Calculated properties

With HSE, we obtain for Sn2LiLu (space group P4/nmm, no. 129) an E_form of -0.45 eV atom⁻¹. With r²SCAN, we obtain for GaAuCd (space group Pnma, no. 62) an E_form of -0.18 eV atom⁻¹.